First-principles data

Calculations on Cd2Zn6S6TeSe in Pm (+3% biaxial strain in the (100) plane) with PBEsol yield a lattice parameter along the a axis of 6.684 Å, a b-axis lattice constant of 4.072 Å, a length of lattice vector c of 13.62 Å, a calculated density of 4.629 g/cm3, a nearest-neighbor distance averaged over all atoms of 2.396 Å and a shortest Te–X distance (X in the first shell) of 2.566 Å.
Calculations on Ba2Ca3Co9 in R3m, No. 160 with PBE yield a lattice parameter along the a axis of 5.200 Å and a length of lattice vector c of 33.86 Å.
Calculations on GaAl5P3Sb3 in Cm (-2% uniaxial strain along [010]) with LDA yield a lattice parameter along the a axis of 21.32 Å, a b-axis lattice constant of 4.002 Å, a length of lattice vector c of 7.147 Å, a calculated density of 3.836 g/cm3, a nearest-neighbor distance averaged over all atoms of 2.426 Å and a shortest P–X distance (X in the first shell) of 2.354 Å.
Calculations on a sheet of HfSnSe2S2 (uniaxially strained in-plane by -1.6%, normal to a shortest lattice vector) with PBE yield a lattice parameter along the a axis of 3.732 Å, a b-axis lattice constant of 6.503 Å, a nearest-neighbor distance averaged over all atoms of 2.586 Å, a distance between the outermost atomic planes of 3.113 Å, a shortest Hf–X distance (X in the first shell) of 2.507 Å and a d_max from Hf to its first coordination shell of 2.760 Å.